DFT results

DFT-r2SCAN run on Co3Pt (Pm-3m) finished: density ρ = 12.65 g/cm3, energy relative to competing phases = 33 meV per atom, cohesive energy E_c = 5.05 eV atom⁻¹, density of states at the Fermi level = 0.61 per eV per atom
r2SCAN+rVV10 run on orthorhombic silicon disulfide(010) slab (Ibam, orthorhombic) finished: surface formation energy = 0.13 J m-2
DFT-r2SCAN run on Hf3ZrO8 (P-1) finished: calculated bandgap = 4.57 eV
DFT-HSE06 run on hexagonal calcium selenide (CaSe) (P63/mmc, hexagonal) finished: calculated bandgap = 3.20 eV; vs expt.: CaSe (phase not stated): band gap = 3.85 eV (2 K, indirect, X-Γ)
r2SCAN+rVV10 run on monoclinic Ge5P12Se5 (Pm, monoclinic) finished: heat of formation = -0.08 eV atom⁻¹
MPB, on r2SCAN with the gap of HSE06 run on LuAlO3 (Pnma) finished: lower wavelength bound of a waveguide's anomalous-dispersion regime = 488 nm
DFT-r2SCAN run on trigonal Y3C2Cl(0001) slab (P-3m1, trigonal) finished: ionisation energy = 4.02 eV
r2SCAN+rVV10 run on trigonal Ge3W4Te8I6(0001) slab (P312, trigonal) finished: surface formation energy = 0.12 J m-2